Computed values

Within r²SCAN, α-Ga2O3:Ta (R-3c) with Ta_Ga on 6.25% of Ga sites, 2.6×10²¹ cm⁻³ (non-SOC calculation, ordered array of neutral impurities, host at its undoped r2SCAN lattice constants) (remark: not checked against measurements; dopant states pin the Fermi level, so the carrier count is an estimate) is found to have a band-center energy of the second-lowest Ta d level in the majority-spin conduction band, referenced to the VBM of 5.38 eV, a second-lowest majority-spin Ta d resonant band minimum in the conduction band relative to the VBM of 5.28 eV, a top of the second-lowest majority-spin Ta d level in the conduction band above the valence band edge of 5.43 eV, an electron occupancy of the next-to-lowest majority-spin Ta d level lying in the conduction band of 0.0 % and a second-lowest majority-spin Ta d conduction-band level weight on Ta of 71 %.